Computed values

Compound	System	Method	Remark	Result
Si4O5N2 on Si(001)	O atom (bonded to 2 Si at 1.60 to 1.72 Å with an angle of 149°; 2.4 Å from the defect's centre; 0.2 Å into the Si from the interface) at interstitial H (charge -1; 0.1 Å into the amorphous Si4O5N2 from the interface) in a stack	PBEsol ΔSCF on HSE06 geometries	atoms' shifts narrowly missed their lab check; one small model of the interface	core-level O 1s binding-energy shift (relative to the same atom without the defect) -0.65 eV; initial-state part of the O 1s shift (relative to the same atom without the defect) -0.63 eV; final-state (screening) part of the O 1s shift (relative to the same atom without the defect) -0.02 eV
β-Si₃N₄	H–Si complex (Hᵢ–Si_N), on the N site with 3 Si neighbours at a mean 1.74 Å, net spin 0 μB at charge 0 and 1 μB at charge -1	HSE	one charge is never the lowest (negative U)	transition level above valence band (0/-1) 4.98 eV; transition level below conduction band (0/-1) 0.79 eV
InGaZnO₄ glass	reaction Zn-O + HCl → Zn-Cl + H-O of one molecule with one Zn-O bond, at one 1.92 Å bond picked for a low transition state, with the attacked Zn bonded to 4 O, and the leaving O to 2 Ga and 1 Zn at angles of 122° and 123° to the bond, before the molecule comes	r2SCAN+rVV10	a learned potential made the glass	Bader charge of the attacked Zn 1.31 e; Bader charge of the leaving O -1.29 e
bare rutile TiO2(110)	ordered monolayer of the thiol C6H5F9S (R-SH → RS* + H*, R = 1H,1H,2H,2H-perfluorohexyl, H* on a surface anion), 2.61 molecules per nm², 1 per cell	rev-vdW-DF2	sensitive to the slab's thickness	number of gauche bonds in the tails 0 per cell; mean number of bonds to the surface 1 per molecule; bond length from the molecule's S to the surface's Ti 2.40 Å